Simulation summary

| Crystal | Symmetry | Case | Method | Result |
|---|---|---|---|---|
| Sr2HfTiO6 | Amm2 | +1.5% shear strain between [001] and [100] | GGA-PBE | ΔE vs. the undeformed cell 0.735 meV per atom; shear component of the stress tensor 1.172 GPa |
| Hf2ZrTiO8 | #111 | +0.75% biaxial strain in the (001) plane | GGA-PBEsol | ΔE vs. the undeformed cell 1.652 meV per atom; mean in-plane stress (negative in compression) 3.235 GPa |
| Y6ScInN8 | #12 | +1% biaxial strain in the (001) plane | PET-OMat-S (machine-learned potential) | ΔE vs. the undeformed cell 2.949 meV per atom; mean in-plane stress (negative in compression) 3.299 GPa |
| FeCoB2 | #31 | +2.4% shear strain between [001] and [100] | MACE-MPA-0 (machine-learned potential) | ΔE vs. the undeformed cell 2.949 meV per atom; shear component of the stress tensor 5.097 GPa |
| Co4Cu3 | P3m1 | +4.5% shear strain between [1-100] and [11-20] | MEAM (force field) | ΔE vs. the undeformed cell 5.579 meV per atom; shear component of the stress tensor 3.478 GPa |
| W3S4Se2 | - | nanosheet, +1.5% biaxial strain in its plane | MACE-MPA-0 (machine-learned potential) | ΔE vs. the undeformed cell 6.020 meV per atom; average in-plane stress σ_2D (+ tensile, − compressive) 2.060 N/m |
| cadmium(II) iodide | - | nanosheet, -1.5% biaxial strain in its plane | PBEsol+D3 | ΔE vs. the undeformed cell 3.229 meV per atom; average in-plane stress σ_2D (+ tensile, − compressive) -0.714 N/m |
| PdNiGeSi | #31 | +4.5% biaxial strain in the (001) plane, other dimensions held | PET-OMAD-S (machine-learned potential) | ΔE vs. the undeformed cell 53.92 meV per atom; mean in-plane stress (negative in compression) 12.38 GPa |
| MgZnO2 | #156 | +2% biaxial strain in the (0001) plane | WC | ΔE vs. the undeformed cell 5.240 meV per atom; mean in-plane stress (negative in compression) 3.405 GPa |
| 15R-zinc sulphide | - | +4.5% shear strain between [11-20] and [1-100] | Stillinger-Weber (force field) | ΔE vs. the undeformed cell 3.010 meV per atom; shear component of the stress tensor 1.197 GPa |
| rhombohedral LAO | #167 | +1% biaxial strain in the (0001) plane | PET-MAD-S 1.6 (machine-learned potential) | ΔE vs. the undeformed cell 2.778 meV per atom; mean in-plane stress (negative in compression) 4.080 GPa |
| molybdenum sulfide selenide | #164 | +3.6% biaxial strain in the (0001) plane | PBE+D3(BJ) | ΔE vs. the undeformed cell 34.00 meV per atom; mean in-plane stress (negative in compression) 7.894 GPa |